Simulation summary

At the HSE06 hybrid DFT level, monoclinic CdAuKS2 (010) (P2/c, #13) (10.7 Å film) shows an E_surf of 0.44 J/m2.

At the r2SCAN meta-GGA level, tetragonal MnHf4 (110) (I4/m, #87) (10.9 Å film) shows an avg. NN distance r_NN of 2.675 Å, a slab thickness between the outermost nuclei of 9.051 Å and a separation of the closest pair of atoms of 2.541 Å.

According to HSE06 hybrid DFT, monoclinic gold (110) (C2/m, #12) (9.9 Å film) has a work function of 5.25 eV. Experiment gives Au (fcc, Fm-3m) a work function of 5.2 eV (single crystal, (110) face).

According to AM05, the neutral Cs self-interstitial in orthorhombic Cs2GeP2 (Ibam, #72) (30-atom cell) has a calculated maximum gap around the Fermi energy of 1.044 eV and a calculated energy gap between occupied and unoccupied states of 0.000 eV.